Crystal & Space group & Case & Functional & Lowest optical phonon at the zone centre (negative if imaginary) [cm⁻¹] \\
\hline
ordered Hf0.5Zr0.5 & P-6m2 & -1.5% biaxial strain in the (0001) plane & DFT (PBEsol) & 75.55 \\
argutite (germanium dioxide) & - & +2% uniaxial strain along [001] & rSCAN & 169.1 \\
CoPtPdNi & P4mm & - & EAM (force field) & 93.51 \\
fluorite hafnium oxide & - & - & revPBE & 231.6 \\